First-principles data

With LAK on r2SCAN geometries, we obtain for an H atom (of a hydroxyl; nearest O at 0.982 and 1.85 Å; its O has Ga at 1.95 Å (which has 5 O), In at 2.14 Å (6 O)) at interstitial H (charge +1; as a hydroxyl; nearest metals Ga at 2.3 Å, Ga at 2.7 Å, In at 2.8 Å, Zn at 2.9 Å and In at 3.0 Å) in amorphous InGaZnO4 (cooled at 3 K/ps) (remark: such values missed their lab check, which had only other elements; a learned potential made the glass; includes a lasting rearrangement of the glass) a ²H quadrupole coupling C_Q (eQV_zz/h) of 0.243 MHz and a quadrupole asymmetry parameter η of 0.04.